hybrid DFT (HSE06) run on indium gallium zinc oxide (InGaZnO4) [P2/m], Zn-on-Ga antisite paired with a W-for-In substitution, Ga and Zn ordered in rows, charge 0, spin 1, on the In site with 6 O at a mean 2.19 Å, about Cs symmetry, nucleus: W with 6 O at 2.02 to 2.14 Å, part of the defect and with the most spin (remark: transition-metal guests' couplings missed their lab check; sensitive to the k-mesh; much of the isotropic part may be the PAW potential's error; the PAW potential made test molecules' isotropic parts too large; rough, as it's sensitive to the k-mesh; the orbital term is left out, and may be large; the isotropic part lacks core polarization; in a test radical the isotropic part was over 25% off the all-electron value) finished: ¹⁸³W isotropic hyperfine coupling constant = -93.2 MHz
binary-encounter-Bethe (BEB) theory on G0W0 levels//ωB97X-D3(BJ) run on gaseous Hf(vinyl)Cl3, name: trichloro(vinyl)hafnium (remark: not checked against measurements) finished: total ionization cross section at an incident electron energy of 12 eV = 0.283 Å², total ionization cross section at an incident electron energy of 15 eV = 2.77 Å², total ionization cross section at an incident electron energy of 20 eV = 7.57 Å², total ionization cross section at an incident electron energy of 30 eV = 13.8 Å², total ionization cross section at an incident electron energy of 50 eV = 18.5 Å², total ionization cross section at an incident electron energy of 70 eV = 19.3 Å²
HSE06-D3//r²SCAN+rVV10 run on O3 adsorbed on bare InAs(110), coverage 0.64 per nm², intact (remark: the same calculation in r2SCAN+rVV10 missed its lab check; at best metastable, as a reacted form is lower in r2SCAN+rVV10; a bond of the surface opens) finished: E_ad (negative values indicate attraction to the surface) = -2.06 eV
DFT (r2SCAN) run on hafnium(IV) oxide (HfO2) [Pca2_1], (100) slab, polar orthorhombic structure, axes b < c < a, 15.7 Å slab, cut between atomic planes 0.17 Å apart, with O outermost on both sides, reconstructed in a cell of 7.13 × 7.13 Å, on one of the slab's two faces, for the outermost O atom (remark: may depend on the slab's thickness; not fully relaxed) finished: net Bader charge = -1.27 e, shortest O-Hf interatomic distance = 1.991 Å
r²SCAN+rVV10 run on a-SnO2, reaction Sn-O + NH3 → Sn-NH2 + H-O of one molecule with one Sn-O bond, attack at the Sn of one SnO5 unit, 2.07 Å bond taken as typical, leaving O shared by 3 Sn at 113° and 128° to this bond (remark: this method missed its lab check on reaction energies; a learned potential made the glass; other bonds change too; the search is unsure in glasses with a metal; the attacked bond doesn't fully break; includes a lasting rearrangement of the glass) finished: Gibbs energy of reaction Δ_rG (25 °C, all partial pressures 1 bar) = 2.47 eV, Gibbs energy of reaction Δ_rG (400 °C, all partial pressures 1 bar) = 3.15 eV, Gibbs energy of reaction Δ_rG (900 °C, all partial pressures 1 bar) = 4.02 eV
DFT (PBEsol) run on (2×1)-reconstructed Si(100) surface with each dimer capped by one OH and one H and all OH on the same side of the row, band of the Mo-O stretch of O bonded to Mo and Si (mixed with the Si-O stretch of O bonded to Mo and Si; one mode per cell) at the reacting site before the step O-H* + O-MoO2Cl* → (O)2MoO2* + HCl (earlier: MoO2Cl2 binds at O-H and loses Cl as HCl), 1.2 nm² surface cell (remark: not checked against measurements; another conformer than in r2SCAN+rVV10; rough, from few k-points) finished: total in-plane IR intensity per cell (both components added) = 430 km/mol
hybrid DFT (HSE06) run on alpha-aluminum(III) oxide, Cu interstitial paired with a Ca-for-Al substitution, charge +2, spin 1, about C1 symmetry, nucleus: O with 1 Cu at 1.92 Å and 4 Al at 1.93 to 2.13 Å, 1.92 Å from the atom with the most spin finished: isotropic ¹⁷O hyperfine constant A_iso = -18.7 MHz, ¹⁷O anisotropic hfi parameter (A∥ − a)/2 = -14.6 MHz, ¹⁷O quadrupolar coupling constant C_Q = -3.33 MHz, EFG asymmetry parameter η = 0.89, Voronoi spin population of the atom = 0.153 electrons, s contribution to the site's PAW-sphere spin magnetisation = 0.006 electrons
r²SCAN ΔSCF on HSE06 geometries run on Hf0.5Zr0.5O2 on SiO2/Si(001), O atom (bonded to 1 Zr at 2.07 Å and 2 Hf at 2.17 to 2.19 Å; 4.1 Å from the defect's centre; 4.3 Å into the amorphous Hf0.5Zr0.5O2 from the SiO2/Hf0.5Zr0.5O2 interface nearest the channel's upper face) at interstitial H (charge -1; 4.7 Å into the amorphous Hf0.5Zr0.5O2 from the SiO2/Hf0.5Zr0.5O2 interface nearest the channel's lower face) in a stack (remark: atoms' shifts narrowly missed their lab check; one small model of the interface; without the defect, a final state kept from drawing electrons into an empty level) finished: ΔBE (O 1s, same atom, with defect minus without) = -0.14 eV
rev-vdW-DF2//r²SCAN+rVV10 run on Ge(110), with one H on each top Ge atom, after adsorbing 8.8 O per nm², reaction O(g) → O(surface), 1.36 nm² cell (remark: r2SCAN+rVV10 missed its lab check on metals) finished: mean energy of reaction for building up this coverage from zero = -5.80 eV
DFT (r2SCAN) run on magnesium monoxide (MgO), Sc-for-Mg substitution paired with a Ga-for-Mg substitution, most stable geometry for each charge state (remark: the pair may not be bound; not checked against measurements) finished: charge-state +2 relaxation volume, Fermi level pinned to the valence band edge = 5.8 Å3, relaxation volume in charge state +2 with the Fermi level at the conduction band minimum = 25.4 Å3, lowest (most negative or least positive) strain derivative of the formation energy among defect orientations, (001) biaxial tension, charge state +2, Fermi level at the valence band maximum = -89 meV/%, biaxial strain coefficient of the defect formation energy ((001) plane, tensile positive), highest value over all orientations, charge state +2, Fermi energy at the valence-band edge = -82 meV/%, lowest slope of formation energy vs. tensile strain among defect orientations, uniaxial stress along [110], charge +2, Fermi level at the valence band maximum = -44 meV/%, max. dE_f/dε over orientations (uniaxial stress ∥ [110], tensile ε > 0, q = +2, E_F = E_VBM) = -39 meV/%
transition-state theory on RPBE//r²SCAN+rVV10 run on Cl-covered Ni(111) (1.2 Cl atoms per nm² on the terrace), etch step *NiCl + *Cl → NiCl2(g) (the Ni is an adatom, and takes Cl from the terrace), 0.83 nm² supercell (remark: not checked against measurements; a higher saddle may lie on the way; the products lie above the transition state) finished: lg(k/s⁻¹) for passage over the barrier at 25 °C = 10.3, lg(k/s⁻¹) for passage over the barrier at 250 °C = 11.4, lg(k/s⁻¹) for passage over the barrier at 600 °C = 12.0
PBEsol + Landauer transport run on bcc W Σ9 (114)[1-10] symmetrical tilt grain boundary containing Mo, occupying W lattice sites, 1.17 solutes per nm² (remark: the same calculation in r2SCAN missed its lab check on pure metals' clean boundaries; may not be converged) finished: RA_doped − RA_clean = 0 fΩ m², specific resistance = 1.22 fΩ m², mean reflection coefficient for electrons = 53.8 %, areal Landauer conductance = 0.4401 ×10¹⁵ S/m²